1. RuNbZr (#107): r²SCAN+SOC density of states within about 0.2 eV of the Fermi level 0.388 states/eV per atom, mean Fermi velocity 5.999 10⁵ m/s
2. Cu2PbSrAs2 (#164): MS2 density of states within about 0.2 eV of the Fermi level 0.226 states/eV per atom
3. Pt3Al (Pm-3m), +1.6% biaxial strain in the (110) plane: optB86b-vdW density of states within about 0.2 eV of the Fermi level 0.704 states/eV per atom, mean Fermi velocity 3.778 10⁵ m/s, energy relative to the unstrained cell 9.433 meV/atom, mean in-plane stress, positive in tension 6.201 GPa
4. Y3RuZn2 (P4/mmm): r²SCAN+rVV10 density of states within about 0.2 eV of the Fermi level 0.724 states/eV per atom
5. L12 HfPt3 (Pm-3m), -2.25% biaxial strain in the (001) plane, other dimensions held: SG4 density of states within about 0.2 eV of the Fermi level 0.060 states/eV per atom, energy relative to the unstrained cell 32.11 meV/atom, mean in-plane stress, positive in tension -15.32 GPa
6. Sn2ZnY (#129): r²SCAN-L density of states within about 0.2 eV of the Fermi level 0.397 states/eV per atom
7. Mo2BSi (#194): r²SCAN+SOC density of states within about 0.2 eV of the Fermi level 0.435 states/eV per atom
8. palladium diarsenide (#58): r²SCAN+rVV10 density of states within about 0.2 eV of the Fermi level 0.278 states/eV per atom
9. Sc3Si (#221): DFT-LDA density of states within about 0.2 eV of the Fermi level 1.427 states/eV per atom, mean Fermi velocity 2.382 10⁵ m/s
10. RbNaHgF6 (P312), on the lattice of CsNaHgF6: HSE density of states within about 0.2 eV of the Fermi level 1.200 states/eV per atom
11. Nb2AgB6 (#191), on the lattice of MgNb2B6: DFT-LDA density of states within about 0.2 eV of the Fermi level 0.314 states/eV per atom
12. Ti2CuAg3 (P-6m2), +1.5% biaxial strain in the (11-20) plane, other dimensions held: LDA (VWN) density of states within about 0.2 eV of the Fermi level 0.806 states/eV per atom
13. Al2Pt2La (#123), on the lattice of LaPt2Zn2: HISS density of states within about 0.2 eV of the Fermi level 0.490 states/eV per atom
14. WTi2 (#164): SCAN density of states within about 0.2 eV of the Fermi level 1.298 states/eV per atom, mean Fermi velocity 2.857 10⁵ m/s
15. Heusler NbRu2Ga (Fm-3m): AM05+SOC density of states within about 0.2 eV of the Fermi level 0.074 states/eV per atom
16. CoNi4Al5 (P4/mmm): r²SCAN density of states within about 0.2 eV of the Fermi level 0.427 states/eV per atom